1. Y2CS [P63/mmc], N substituting for C, 1 in 8: PET-MAD-S 1.6 (machine-learned potential) ΔE_sub -2.80 eV
2. monoclinic CaAl2O4 (calcium aluminum oxide) [P21/m], Ga substitutional on Ca (Ga_Ca), 1 out of 4: PET-OMat-S+D3(BJ) (machine-learned potential) ΔE_sub 5.56 eV
3. InGaAlAs3 [C2], Sb substituting for As (next to 1 Al, 1 Ga and 2 In), 1 in 18: optB88-vdW (remark: doubtful: it includes the strain energy of another functional's geometry) ΔE_sub 0.61 eV
4. hexagonal Sr3BSbO3 [P63/mmc], Ge substitutional on Sb (Ge_Sb), 1 out of 6: r²SCAN+rVV10 ΔE_sub 2.55 eV
5. trigonal TaTi2C3 (tantalum titanium carbide) [P-3m1], P substitutional on C (P_C) (next to 3 Ta and 3 Ti), 1 out of 12: PET-OMAD-S (machine-learned potential) ΔE_sub 1.42 eV
6. MgScTiS4 [Imma], Sn substituting for Ti, 1 in 4: PET-OMat-S (machine-learned potential) ΔE_sub 2.27 eV
7. tetragonal Ag4SSe [P4mm], Pb substitutional on Ag (Pb_Ag), 1 out of 16: r²SCAN+rVV10 ΔE_sub 0.37 eV
8. monoclinic AgTeO3 [P21/m], Br substitutional on Te (Br_Te) (6-fold site), 1 out of 8: DFT-r2SCAN ΔE_sub 6.38 eV